{"formula": "FeRb₂O₄", "sg": "#63", "xc": "PET-OMat-S (machine-learned potential)", "remark": "without LO-TO splitting", "highest optical phonon frequency at Γ [cm-1]": 842}
{"formula": "Hg₂Ag₄Si₂SeSTe₆", "sg": "#1", "xc": "MACE-MPA-0 (machine-learned potential)", "remark": "without LO-TO splitting", "highest optical phonon frequency at Γ [cm-1]": 418}
{"formula": "MgScIr4", "sg": "F-43m", "xc": "PBEsol", "remark": "without LO-TO splitting", "highest optical phonon frequency at Γ [cm-1]": 272}
{"formula": "K₂TeO₂F₄", "sg": "#87", "xc": "SevenNet-l3i5 (machine-learned potential)", "remark": "without LO-TO splitting", "highest optical phonon frequency at Γ [cm-1]": 791}
{"formula": "Mg4S2SeTe", "sg": "P3m1", "xc": "PBEsol", "remark": "without LO-TO splitting", "highest optical phonon frequency at Γ [cm-1]": 357}
{"formula": "Pd2CuGa", "sg": "P4/mmm", "case": "-1.6% biaxial strain in the (001) plane", "xc": "r2SCAN", "remark": "without LO-TO splitting", "highest optical phonon frequency at Γ [cm-1]": 232}
{"formula": "HfTa₂Ge₃C₆", "sg": "#156", "xc": "PBEsol", "remark": "without LO-TO splitting", "highest optical phonon frequency at Γ [cm-1]": 691}
{"formula": "InAg₇", "sg": "#225", "xc": "PBEsol", "remark": "without LO-TO splitting", "highest optical phonon frequency at Γ [cm-1]": 174}